When GaN(10-10) from a bare start, with 4.1 N per nm² substituted, each by 3 F (A = 0.99 nm² per surface cell) is calculated with r2SCAN+rVV10, the number of broken back bonds in the cell is 0. When gold (100) surface, bare before adsorption, with 3.0 × 10¹⁴ F atoms/cm² adsorbed (A = 1.34 nm² per surface cell) is calculated with r2SCAN+rVV10, the number of broken back bonds in the cell is 0.